1. Y2GaI2 [P-3m1]: r²SCAN+rVV10 theoretical band gap 0.0 eV
2. CsIn(CO3)2 [C2/c]: DFT-r2SCAN theoretical band gap 4.3 eV
3. CaThAs2 [R-3m]: r²SCAN+rVV10 theoretical band gap 0.6 eV
4. KBr2Cl [Pnma]: DFT-HSE06 theoretical band gap 3.5 eV
5. La3AgSiS7 [P63]: DFT-HSE06 theoretical band gap 2.8 eV
6. yavapaiite-type BaSn(PO4)2: DFT-r2SCAN theoretical band gap 4.8 eV; vs experiment: optical gap 3.65 eV (UV absorption edge, UV-Vis absorption)
7. Hg3Ge3Si5O17 [P1]: DFT-r2SCAN theoretical band gap 1.9 eV
8. BaMo2P2 [I4/mmm]: DFT-r2SCAN theoretical band gap 0.0 eV